Calculated properties

A C atom (bonded to 2 H, O and C) of intact adsorbed BuOH on bare TiN(100) (coverage 0.86 per nm²) was studied in r2SCAN ΔSCF on r2SCAN+rVV10 geometries (remark: not checked against measurements), where its initial-state part of the C 1s shift (relative to C bonded to 2 H, O and C in gaseous BuOH, after adding the adsorbate-free surface's work function) equals 0.81 eV.
Within r2SCAN ΔSCF on r2SCAN+rVV10 geometries, a C atom (bonded to 3 H and O) of intact adsorbed MeOH on clean Si(100)-p(2×2) surface with asymmetric dimers (surface coverage 0.85 nm⁻²) (remark: not checked against measurements) is found to have an initial-state part of the C 1s shift (relative to C bonded to 3 H and O in gaseous MeOH) of 2.21 eV.
Within r2SCAN ΔSCF, a complex of a Ge-for-Zr substitution and a C-for-O substitution in monoclinic ZrO₂ (charge +2, on the O site with 3 Zr at 2.05 to 2.16 Å, atom: C with 2 O at 1.28 to 1.29 Å and 1 Ge at 1.94 Å, part of the defect) (remark: such values missed their lab check) is found to have an initial-state contribution to the C 1s core-level shift relative to interstitial C in charge state +4 of -2.71 eV.
Within r2SCAN ΔSCF on r2SCAN+rVV10 geometries, a C atom (bonded to 3 H and C; one of 3 alike) of intact adsorbed tBuCOOH on Ru(0001) slab with an ordered (2×2) overlayer of O adatoms in threefold hcp positions (¼ monolayer) (surface coverage 0.99 nm⁻²) (remark: not checked against measurements) is found to have an initial-state part of the C 1s shift (relative to C bonded to 3 H and C in gaseous tBuCOOH, after adding the adsorbate-free surface's work function) of 1.05 eV.
A C atom (in C3H9Si; bonded to 3 H and Si; one of 2 alike) of the adsorbed product of the step SiMe3(NMe2) → SiMe3* + NMe2* on pristine (0001) facet of hexagonal-phase La₂O₃ (surface coverage 0.83 nm⁻²) was studied in r2SCAN ΔSCF on r2SCAN+rVV10 geometries (remark: not checked against measurements; the product may have lower forms), where its C 1s BE shift (initial-state only, vs. C bound to 3 H and Si in TMSDMA gas) equals 0.25 eV.
A C atom (in a molecule with no bond to the surface; bonded to 3 F and C; one of 2 alike) of intact adsorbed hexafluoroacetylacetone (enol) on hydroxylated α-Al₂O₃(0001) slab carrying 15.3 bridging OH groups per square nanometer of surface (surface coverage 0.73 nm⁻²) was studied in r2SCAN ΔSCF on r2SCAN+rVV10 geometries (remark: not checked against measurements; at best metastable, as a reacted form is lower), where its initial-state part of the C 1s shift (relative to C bonded to 3 F and C in gaseous Hhfac, 1.32, 1.34, 1.35 and 1.54 Å from its heavy neighbours) equals -0.13 eV.
Within r2SCAN ΔSCF on r2SCAN+rVV10 geometries, a C atom (bonded to N and 3 C) of intact adsorbed tBuNH2 on bare RuAl(110) (coverage 1.00 per nm²) (remark: not checked against measurements) is found to have an initial-state part of the C 1s shift (relative to C bonded to N and 3 C in gaseous tBuNH2, after adding the adsorbate-free surface's work function) of 1.75 eV.
A C atom (in a molecule with no bond to the surface; bonded to H and 2 O) of intact adsorbed HCOOH on α-cristobalite SiO2(101) with 4.9 single silanols per nm² (coverage 0.61 per nm²) was studied in r2SCAN ΔSCF on r2SCAN+rVV10 geometries (remark: not checked against measurements), where its initial-state part of the C 1s shift (relative to C bonded to H and 2 O in gaseous HCOOH) equals 0.86 eV.